Calculated properties

G0W0@ωB97X-D3(BJ)//ωB97X-D3(BJ) run on gaseous AlBr3(PMe3), name: tribromo(trimethylphosphine)aluminium (remark: not checked against measurements) finished: binding energy of occupied level 14 counted down from the HOMO, degenerate levels counted once = 25.6 eV
G0W0@ωB97X-D3(BJ)//ωB97X-D3(BJ) run on gaseous AlBr3(SMe2), name: tribromo(dimethyl sulfide)aluminium (remark: not checked against measurements) finished: binding energy of occupied level 14 counted down from the HOMO, degenerate levels counted once = 23.5 eV, binding energy of occupied level 15 counted down from the HOMO, degenerate levels counted once = 24.1 eV, binding energy of occupied level 16 counted down from the HOMO, degenerate levels counted once = 26.6 eV
G0W0@ωB97X-D3(BJ)//ωB97X-D3(BJ) run on gaseous Al(CF3)Cl2, name: dichloro(trifluoromethyl)aluminium (remark: not checked against measurements) finished: binding energy of occupied level 14 counted down from the HOMO, degenerate levels counted once = 38.1 eV, binding energy of occupied level 15 counted down from the HOMO, degenerate levels counted once = 40.5 eV
G0W0@ωB97X-D3(BJ)//ωB97X-D3(BJ) run on gaseous SbCl2(NHtBu), name: (tert-butylamido)dichloroantimony (remark: not checked against measurements) finished: binding energy of occupied level 14 counted down from the HOMO, degenerate levels counted once = 14.6 eV, binding energy of occupied level 15 counted down from the HOMO, degenerate levels counted once = 15.7 eV, binding energy of occupied level 16 counted down from the HOMO, degenerate levels counted once = 16.5 eV, binding energy of occupied level 17 counted down from the HOMO, degenerate levels counted once = 18.0 eV, binding energy of occupied level 18 counted down from the HOMO, degenerate levels counted once = 19.0 eV, binding energy of occupied level 19 counted down from the HOMO, degenerate levels counted once = 22.8 eV
G0W0@ωB97X-D3(BJ)//ωB97X-D3(BJ) run on gaseous In(OiPr), name: isopropoxoindium (remark: not checked against measurements) finished: binding energy of occupied level 14 counted down from the HOMO, degenerate levels counted once = 24.4 eV, binding energy of occupied level 15 counted down from the HOMO, degenerate levels counted once = 29.2 eV
G0W0@ωB97X-D3(BJ)//ωB97X-D3(BJ) run on gaseous SbH2(NiPr2), name: (diisopropylamido)dihydridoantimony (remark: not checked against measurements) finished: binding energy of occupied level 14 counted down from the HOMO, degenerate levels counted once = 16.3 eV, binding energy of occupied level 15 counted down from the HOMO, degenerate levels counted once = 17.4 eV, binding energy of occupied level 16 counted down from the HOMO, degenerate levels counted once = 18.8 eV, binding energy of occupied level 17 counted down from the HOMO, degenerate levels counted once = 19.8 eV, binding energy of occupied level 18 counted down from the HOMO, degenerate levels counted once = 22.3 eV, binding energy of occupied level 19 counted down from the HOMO, degenerate levels counted once = 23.1 eV
G0W0@ωB97X-D3(BJ)//ωB97X-D3(BJ) run on gaseous InH2Ph, name: dihydrido(phenyl)indium (remark: not checked against measurements) finished: binding energy of occupied level 14 counted down from the HOMO, degenerate levels counted once = 23.7 eV, binding energy of occupied level 15 counted down from the HOMO, degenerate levels counted once = 23.8 eV, binding energy of occupied level 16 counted down from the HOMO, degenerate levels counted once = 24.3 eV, binding energy of occupied level 17 counted down from the HOMO, degenerate levels counted once = 24.4 eV, binding energy of occupied level 18 counted down from the HOMO, degenerate levels counted once = 24.4 eV, binding energy of occupied level 19 counted down from the HOMO, degenerate levels counted once = 26.2 eV
G0W0@ωB97X-D3(BJ)//ωB97X-D3(BJ) run on gaseous MgCl(NEt2), name: chloro(diethylamido)magnesium (remark: not checked against measurements) finished: binding energy of occupied level 14 counted down from the HOMO, degenerate levels counted once = 20.4 eV, binding energy of occupied level 15 counted down from the HOMO, degenerate levels counted once = 23.0 eV, binding energy of occupied level 16 counted down from the HOMO, degenerate levels counted once = 23.7 eV, binding energy of occupied level 17 counted down from the HOMO, degenerate levels counted once = 24.7 eV, binding energy of occupied level 18 counted down from the HOMO, degenerate levels counted once = 27.1 eV
G0W0@ωB97X-D3(BJ)//ωB97X-D3(BJ) run on gaseous GeCl3(OEt), name: trichloro(ethoxy)germane (remark: not checked against measurements) finished: binding energy of occupied level 14 counted down from the HOMO, degenerate levels counted once = 21.0 eV, binding energy of occupied level 15 counted down from the HOMO, degenerate levels counted once = 24.6 eV, binding energy of occupied level 16 counted down from the HOMO, degenerate levels counted once = 25.3 eV, binding energy of occupied level 17 counted down from the HOMO, degenerate levels counted once = 26.5 eV, binding energy of occupied level 18 counted down from the HOMO, degenerate levels counted once = 31.5 eV